Calculated properties

Task: estimate the ωB97X-D3(BJ) result for the gas-phase reaction MoO2(acac)2 + cyclo[NHSiH2NHSiH2] → MoO2(cyclo[NSiH2NHSiH2])(acac) + Hacac (second reactant: a molecular model of a silazane ring of two Si; surface modeled: silicon nitride; Hacac: acetylacetone (enol), acac: acetylacetonate) (remark: a structure keeps a stray imaginary mode).
Answer: length of the reacting H–N bond in the second reactant 1.00 Å and second-reactant Mayer bond order for the H–N bond that undergoes reaction 0.96

Q: What does ωB97X-D3(BJ) give for the transition state of the gas-phase protolysis Mo((CH3)3CN)2(N(CH3)2)2 + CH3OH → Mo((CH3)3CN)2(N(CH3)2)(CH3O) + HN(CH3)2 (S = 0 pathway)?
A: The forming H–N bond length is 1.36 Å and the Mayer bond order (MBO) of the H–N bond being formed is 0.34.